Calculated properties

Q: What does r2SCAN meta-GGA give for CsAs3O8 (C2/c, #15)?
A: The electrons per atom (filled shells, O 2p) is 4.9 and the band centre from the valence band top (filled shells, O 2p) is -2.64 eV.

Q: What does r2SCAN+rVV10 give for Na4Sb3AsSe8 (R-3m)?
A: The electrons per atom (filled shells, Sb 5s) is 2.0, the band centre from the valence band top (filled shells, Sb 5s) is -8.02 eV, the electrons per atom (filled shells, Sb 5p) is 2.4, the electrons per atom (filled shells, As 4s) is 2.0, the band centre from the valence band top (filled shells, As 4s) is -10.23 eV and the electrons per atom (filled shells, As 4p) is 2.6.

Q: What does r2SCAN meta-GGA give for CoMnCaAs2 (Cm, #8)?
A: The electrons per atom (filled shells, Mn 3d) is 5.6, the band centre from the Fermi level (filled shells, Mn 3d) is -3.21 eV, the electrons per atom (filled shells, Co 3d) is 7.7, the band centre from the Fermi level (filled shells, Co 3d) is -2.71 eV, the electrons per atom (filled shells, As 4s) is 1.7 and the band centre from the Fermi level (filled shells, As 4s) is -11.44 eV.

Q: What does r2SCAN+rVV10 give for C18H12N6NiS4 (P-1)?
A: The electrons per atom (filled shells, H 1s) is 0.6, the band centre from the valence band top (filled shells, H 1s) is -7.62 eV, the electrons per atom (filled shells, S 3p) is 4.3 and the band centre from the valence band top (filled shells, S 3p) is -3.57 eV.

Task: estimate the r2SCAN meta-GGA result for Al3Hf2Ge2 (C2/m, #12).
Answer: electrons per atom (filled shells, Hf 5d) 3.3, band centre from the Fermi level (filled shells, Hf 5d) -2.49 eV, electrons per atom (filled shells, Al 3p) 2.0, band centre from the Fermi level (filled shells, Al 3p) -4.28 eV, electrons per atom (filled shells, Ge 4s) 1.3 and band centre from the Fermi level (filled shells, Ge 4s) -8.73 eV

Task: estimate the r2SCAN meta-GGA result for Co7Gd2B3 (P6/mmm, #191).
Answer: electrons per atom (filled shells, B 2p) 2.6 and band centre from the Fermi level (filled shells, B 2p) -3.99 eV

Task: estimate the r2SCAN+rVV10 result for C16H19ClFN (P-1).
Answer: electrons per atom (filled shells, Cl 3p) 5.7, band centre from the valence band top (filled shells, Cl 3p) -0.27 eV, electrons per atom (filled shells, F 2p) 5.4 and band centre from the valence band top (filled shells, F 2p) -4.55 eV

Q: What does r2SCAN+rVV10 give for InBiNa2Se4 (P2/m, #10)?
A: The electrons per atom (filled shells, Se 4p) is 4.8 and the band centre from the valence band top (filled shells, Se 4p) is -1.99 eV.

Q: What does r2SCAN meta-GGA give for SnCuNd (P63mc, #186)?
A: The electrons per atom (filled shells, Sn 5p) is 3.2 and the band centre from the Fermi level (filled shells, Sn 5p) is -2.37 eV.

Q: What does r2SCAN meta-GGA give for Mn5V6Ge (Immm, #71)?
A: The electrons per atom (filled shells, V 3d) is 3.9, the band centre from the Fermi level (filled shells, V 3d) is -1.83 eV, the electrons per atom (filled shells, Mn 3d) is 5.8, the band centre from the Fermi level (filled shells, Mn 3d) is -2.43 eV, the electrons per atom (filled shells, Ge 4s) is 1.4 and the band centre from the Fermi level (filled shells, Ge 4s) is -9.47 eV.

Task: estimate the r2SCAN meta-GGA result for La2Ni3ZnSn4 (P-4m2).
Answer: electrons per atom (filled shells, La 5d) 2.3, band centre from the Fermi level (filled shells, La 5d) -2.38 eV, electrons per atom (filled shells, La 4f) 0.2, band centre from the Fermi level (filled shells, La 4f) -1.54 eV, electrons per atom (filled shells, Ni 3d) 8.9 and band centre from the Fermi level (filled shells, Ni 3d) -1.71 eV

Task: estimate the r2SCAN meta-GGA result for La8Pd5Au (I-4).
Answer: electrons per atom (filled shells, Au 5d) 9.5 and band centre from the Fermi level (filled shells, Au 5d) -5.25 eV

Task: estimate the r2SCAN meta-GGA result for LaPd15Bi4 (P4/mmm).
Answer: electrons per atom (filled shells, Bi 6s) 1.7, band centre from the Fermi level (filled shells, Bi 6s) -11.52 eV, electrons per atom (filled shells, Bi 6p) 3.0 and band centre from the Fermi level (filled shells, Bi 6p) -4.67 eV

Q: What does r2SCAN+rVV10 give for Cs3AsO3 (P213, #198)?
A: The electrons per atom (filled shells, Cs 5p) is 5.9, the band centre from the valence band top (filled shells, Cs 5p) is -8.15 eV, the electrons per atom (filled shells, As 4s) is 1.1, the band centre from the valence band top (filled shells, As 4s) is -7.08 eV, the electrons per atom (filled shells, As 4p) is 1.9 and the band centre from the valence band top (filled shells, As 4p) is -3.32 eV.

Task: estimate the r2SCAN meta-GGA result for CaPt6Ga12 (R-3m).
Answer: electrons per atom (filled shells, Pt 5d) 8.9, band centre from the Fermi level (filled shells, Pt 5d) -4.16 eV, electrons per atom (filled shells, Ga 4s) 1.1, band centre from the Fermi level (filled shells, Ga 4s) -7.05 eV, electrons per atom (filled shells, Ga 4p) 2.2 and band centre from the Fermi level (filled shells, Ga 4p) -4.27 eV

Task: estimate the r2SCAN meta-GGA result for PdFe2Sc8 (C2/m, #12).
Answer: electrons per atom (filled shells, Sc 3d) 1.9, band centre from the Fermi level (filled shells, Sc 3d) -1.41 eV, electrons per atom (filled shells, Fe 3d) 6.9, band centre from the Fermi level (filled shells, Fe 3d) -2.02 eV, electrons per atom (filled shells, Pd 4d) 9.3 and band centre from the Fermi level (filled shells, Pd 4d) -3.63 eV

Q: What does r2SCAN meta-GGA give for SnPt4Sr2Ge3 (P-4m2, #115)?
A: The electrons per atom (filled shells, Pt 5d) is 9.1, the band centre from the Fermi level (filled shells, Pt 5d) is -3.64 eV, the electrons per atom (filled shells, Sn 5s) is 1.5, the band centre from the Fermi level (filled shells, Sn 5s) is -7.83 eV, the electrons per atom (filled shells, Sn 5p) is 2.8 and the band centre from the Fermi level (filled shells, Sn 5p) is -3.53 eV.

Task: estimate the r2SCAN meta-GGA result for SrTe3O8 (P42/m, #84).
Answer: electrons per atom (filled shells, Te 5s) 1.2, band centre from the valence band top (filled shells, Te 5s) -8.80 eV, electrons per atom (filled shells, Te 5p) 1.6, band centre from the valence band top (filled shells, Te 5p) -4.86 eV, electrons per atom (filled shells, O 2p) 5.0 and band centre from the valence band top (filled shells, O 2p) -2.82 eV

Task: estimate the r2SCAN meta-GGA result for InAg2Sr (Pnma, #62).
Answer: electrons per atom (filled shells, Ag 4d) 9.8, band centre from the Fermi level (filled shells, Ag 4d) -5.07 eV, electrons per atom (filled shells, In 5s) 1.5, band centre from the Fermi level (filled shells, In 5s) -5.76 eV, electrons per atom (filled shells, In 5p) 3.0 and band centre from the Fermi level (filled shells, In 5p) -2.09 eV

Q: What does r2SCAN+rVV10 give for Sc4SbTe3 (Cmmm, #65)?
A: The electrons per atom (filled shells, Te 5s) is 1.7, the band centre from the Fermi level (filled shells, Te 5s) is -12.86 eV, the electrons per atom (filled shells, Te 5p) is 4.7 and the band centre from the Fermi level (filled shells, Te 5p) is -4.53 eV.

Q: What does r2SCAN meta-GGA give for InYLa (P63/mmc, #194)?
A: The electrons per atom (filled shells, In 5s) is 1.2, the band centre from the Fermi level (filled shells, In 5s) is -5.33 eV, the electrons per atom (filled shells, In 5p) is 2.4 and the band centre from the Fermi level (filled shells, In 5p) is -1.27 eV.

Task: estimate the r2SCAN meta-GGA result for Al2PtEuGe (I4mm, #107).
Answer: electrons per atom (filled shells, Al 3p) 2.0, band centre from the Fermi level (filled shells, Al 3p) -3.91 eV, electrons per atom (filled shells, Ge 4s) 1.3, band centre from the Fermi level (filled shells, Ge 4s) -8.83 eV, electrons per atom (filled shells, Ge 4p) 3.0 and band centre from the Fermi level (filled shells, Ge 4p) -3.04 eV

Task: estimate the r2SCAN meta-GGA result for Al4Y2Ba6O15 (P2/c, #13).
Answer: electrons per atom (filled shells, Ba 5p) 5.9, band centre from the valence band top (filled shells, Ba 5p) -10.50 eV, electrons per atom (filled shells, Y 4d) 1.3, band centre from the valence band top (filled shells, Y 4d) -2.24 eV, electrons per atom (filled shells, Al 3p) 0.8 and band centre from the valence band top (filled shells, Al 3p) -2.49 eV

Task: estimate the r2SCAN meta-GGA result for Al3NiY3Si2 (P-62m, #189).
Answer: electrons per atom (filled shells, Si 3p) 3.0 and band centre from the Fermi level (filled shells, Si 3p) -2.99 eV